[vdW-DF3-opt2] Pd2Au6Al, (100) film, about 14 Å thick (on the ordered crystal's own axes), with Pt for the outermost Au: workfunction = 5.42 eV
[vdW-DF-cx] Ga4Al2P3Sb3 [Cm], Ge_Al (next to 2 P and 2 Sb), 1 in 6 (remark: doubtful: it includes the strain energy of another functional's geometry): substitution energy = 1.38 eV
[r²SCAN+rVV10] monoclinic Ga2Se3, P_Ga (site 2 of 2), 1 in 12 (remark: doubtful: it includes the strain energy of another functional's geometry): substitution energy = 2.68 eV
[HISS] NbRh5 [Cmmm], (100) surface, 3.8 Å film: workfunction = 4.76 eV